Calculated properties

According to DFT (PBEsol), Rb2AgSbCl6 (Fm-3m) has a hole effective mass (harmonic mean over directions) of 0.348 mₑ.

At the SevenNet-0 (machine-learned potential) level, ordered CoGe$_{0.25}$Si$_{0.75}$ (Pmc2$_{1}$, orthorhombic) (remark: without LO-TO splitting) shows a highest phonon wavenumber at q = 0 (without LO–TO splitting) of 385 cm-1.